mBEEF predicts that BaLaCoRuO6 (I-4, no. 82) has a net magnetization of 0.60 μ_B/atom.

DFT (PBEsol) gives ordered InP0.2As0.8 (Imm2, no. 44) (remark: without LO-TO splitting) a highest phonon wavenumber at q = 0 (without LO–TO splitting) of 307 cm-1.